{"compound": "ZnBe4O5", "space_group": "Cmc21, #36", "method": "DFT (r2SCAN)", "ΔHf [eV/atom]": -2.67}
{"compound": "lutetium fluoride", "space_group": "Pnma, #62", "system": "nonmagnetic calculation", "method": "DFT (r2SCAN)", "ΔHf [eV/atom]": -4.39, "measured": "LuF3 (orthorhombic, Pnma): formation enthalpy -1680 kJ/mol (298 K)"}
{"compound": "AgAlSi2P4", "space_group": "I-42m, #121", "method": "r²SCAN+rVV10", "ΔHf [eV/atom]": -0.26}
{"compound": "Cs2Zn3N2S", "space_group": "Cc, #9", "method": "DFT (r2SCAN)", "ΔHf [eV/atom]": -0.43}
{"compound": "U3IrPt2Sn3", "space_group": "P-62m", "method": "DFT-PBE", "ΔHf [eV/atom]": -0.47}
{"compound": "CaAl2O(BO3)2", "space_group": "R-3c, #167", "method": "DFT (r2SCAN)", "ΔHf [eV/atom]": -3.07}
{"compound": "scheelite-type bismuth arsenate", "method": "DFT (r2SCAN)", "ΔHf [eV/atom]": -1.43, "measured": "BiAsO4 (phase not stated): formation enthalpy -795.21 kJ/mol, or -1.3736 eV/atom (298.15 K)"}
{"compound": "L12 LuPt3", "space_group": "Pm-3m, #221", "method": "DFT-PBE", "ΔHf [eV/atom]": -1.02}
{"compound": "sodium hydroxide", "space_group": "P21/c, #14", "method": "DFT (r2SCAN)", "ΔHf [eV/atom]": -1.44, "measured": "NaOH (crystalline II): formation enthalpy -101.99 kcal/mol (298 K)"}
{"compound": "Mg2CdSb2", "space_group": "P-4m2, #115", "method": "DFT (r2SCAN)", "ΔHf [eV/atom]": -0.32}
{"compound": "In2AsP", "space_group": "P-4m2, #115", "method": "HSEsol", "ΔHf [eV/atom]": -0.32}
{"compound": "Na3Ni5O10Br2", "space_group": "P1", "method": "r²SCAN+rVV10", "ΔHf [eV/atom]": -1.21}
{"compound": "Tm6C2O5", "space_group": "R-3m, #166", "method": "DFT (r2SCAN)", "ΔHf [eV/atom]": -2.77}
{"compound": "K2HfCl6", "space_group": "R-3", "method": "DFT (r2SCAN)", "ΔHf [eV/atom]": -2.26, "measured": "K2HfCl6 (Fm-3m): formation enthalpy -1957 kJ/mol, or -2.254 eV/atom (298 K)"}
{"compound": "KCrZr2O6", "space_group": "P2/m, #10", "method": "r²SCAN+U", "ΔHf [eV/atom]": -3.11}
{"compound": "CaYNi4Si4", "space_group": "P4/mmm, #123", "method": "DFT (r2SCAN)", "ΔHf [eV/atom]": -0.76}
{"compound": "Hf3Ir2Pt13Sn2", "space_group": "P2/m, #10", "method": "DFT-PBE", "ΔHf [eV/atom]": -0.75}
{"compound": "NaNi3GaO5", "space_group": "R3m, #160", "method": "DFT (r2SCAN)", "ΔHf [eV/atom]": -1.43}
{"compound": "MoF4", "space_group": "Fddd", "method": "r²SCAN+rVV10", "ΔHf [eV/atom]": -2.63}
{"compound": "cesium hexachlorotantalate", "space_group": "C2/c, #15", "method": "HSEsol", "ΔHf [eV/atom]": -1.73, "measured": "CsTaCl6 (phase not stated): formation enthalpy -1410 kJ/mol (single crystal, 298 K)"}
{"compound": "NiAl2GeO6", "space_group": "R3", "method": "r²SCAN+U", "ΔHf [eV/atom]": -2.50}
{"compound": "SbAs2S3I3", "space_group": "P21, #4", "method": "r²SCAN+D4", "ΔHf [eV/atom]": -0.23}
{"compound": "KMnCrF6", "space_group": "F-43m, #216", "method": "DFT-PBE", "ΔHf [eV/atom]": -2.62}
{"compound": "Ta3BeB5", "space_group": "P-62m, #189", "method": "DFT (r2SCAN)", "ΔHf [eV/atom]": -0.72}
{"compound": "Cu3Hg2S2Cl3", "space_group": "Imm2, #44", "method": "r²SCAN+rVV10", "ΔHf [eV/atom]": -0.45}
{"compound": "TiNiP", "space_group": "Pnma, #62", "method": "DFT-PBEsol", "ΔHf [eV/atom]": -1.18}
{"compound": "alpha-MnS", "space_group": "Fm-3m", "method": "DFT-PBE", "ΔHf [eV/atom]": -0.42, "measured": "formation enthalpy -48.8 kcal/mol (green, I)"}
{"compound": "RuBr2F2", "space_group": "Cmmm, #65", "method": "r²SCAN+rVV10", "ΔHf [eV/atom]": -1.20}
{"compound": "Fe2(SO4)2(OH)·H2O", "space_group": "P1", "method": "r²SCAN+U", "ΔHf [eV/atom]": -1.50}
{"compound": "Li2Ba2Pt13Ga2", "space_group": "C2/m, #12", "system": "nonmagnetic calculation", "method": "DFT (r2SCAN)", "ΔHf [eV/atom]": -0.59}
{"compound": "YRhPtSi2", "space_group": "P4/nmm", "method": "DFT (r2SCAN)", "ΔHf [eV/atom]": -1.10}
{"compound": "TlSnF3", "space_group": "P21, #4", "method": "r²SCAN+rVV10", "ΔHf [eV/atom]": -2.24}